Calculations on the sublimation Sn3(Me)6S3(s) → Sn3(Me)6S3(g) (molecular crystal, space group P43212, 4 formula units per primitive cell) with r2SCAN+rVV10//rev-vdW-DF2 (remark: the same calculation in rev-vdW-DF2 missed its lab check on differences between like compounds) yield a sublimation enthalpy at 298 K of 117.4 kJ/mol.
Calculations on solid Pt(C8H8F6NO2)2 (C8H8F6NO2 has SMILES COCCN=C(C=C([O-])C(F)(F)F)C(F)(F)F) (molecular crystal, space group P-1, 2 formula units per primitive cell, hypothetical packing copied from the Pd analogue, an ordered model of a disordered crystal) with r2SCAN-D4//rev-vdW-DF2 (remark: the same calculation in rev-vdW-DF2 missed its lab check on differences between like compounds) yield a sublimation enthalpy at 298 K of 131.8 kJ/mol.
With rev-vdW-DF2, we obtain for solid Cu(C7H11N2)(C6H12) (C7H11N2 has SMILES CC([NH-])=CC1=NCCC1, C6H12 has SMILES C=CC(C)(C)C) (molecular crystal, space group P212121, 4 formula units per primitive cell) (remark: this method missed its lab check on differences between like compounds; this functional's sublimation energies depend on the pseudopotentials) a sublimation enthalpy at 298 K of 109.4 kJ/mol.
Calculations on solid Mn(C5H4tBu)2 (molecular solid, P21/c, 2 f.u. per primitive cell) with PBE0-D4//rev-vdW-DF2 (remark: the same calculation in rev-vdW-DF2 missed its lab check on differences between like compounds) yield a sublimation enthalpy at 298 K of 87.9 kJ/mol.